Calculated properties

r²SCAN on HSE06 geometries run on ZnO, Zn vacancy defect paired with a substitutional N impurity at the O site, charge 0, spin 1/2, about C1 symmetry, nucleus: O with 1 N at 1.37 Å and 2 Zn at 2.06 to 2.07 Å, part of the defect, 1.37 Å from the atom with the most spin (remark: this charge is never the stable one) finished: ¹⁷O quadrupole coupling constant = -11.4 MHz, Voronoi atomic spin population ρ = 0.221 electrons
HSE06 on r²SCAN geometries run on a-InGaO (In:Ga = 2:1), In atom (bonded to 5 O; to 6 O without the defect; 3.17 Å from the defect) at interstitial H (charge -1; as a hydroxyl; nearest metals In at 2.5 Å, Ga at 2.5 Å, In at 2.6 Å, In at 2.6 Å and In at 2.9 Å) (remark: such values missed their lab check, which had only other elements; a learned potential made the glass; it may ionize in a larger cell; metals trap two of the electrons, and in HSE06 such forms are almost never as stable as charge +1; includes a lasting rearrangement of the glass) finished: ¹¹⁵In quadrupolar coupling constant C_Q = 206 MHz
HSE06+rVV10 on r²SCAN+rVV10 geometries run on lone Sn atom on a substrate-free pristine 1T-PtS₂ single layer (remark: not checked against measurements) finished: permeation barrier across the sheet, referenced to the lowest-energy site = 3.25 eV
r²SCAN ΔSCF on r²SCAN+rVV10 geometries run on α-cristobalite SiO₂ (101) with silanol number αOH = 4.9 nm⁻² (single silanols), C atom (in C8H23HfN4; bonded to 3 H and N; C-N 1.45 Å; one of 2 alike) of the adsorbed product of the step O-Hf(NEtMe)3* + Me2NNH2 → O-Hf(NEtMe)2(NHNMe2)* + HNEtMe (earlier: Hf(NEtMe)4 binds at O-H and loses NEtMe as HNEtMe), coverage 0.61 per nm² (remark: not checked against measurements; the product may have lower forms) finished: core-level C 1s binding-energy shift (relative to C bonded to 3 H and N in gaseous Me2NNH2) = -0.62 eV, initial-state part of the C 1s shift (relative to C bonded to 3 H and N in gaseous Me2NNH2) = 0.37 eV, final-state (screening) part of the C 1s shift (relative to C bonded to 3 H and N in gaseous Me2NNH2) = -0.99 eV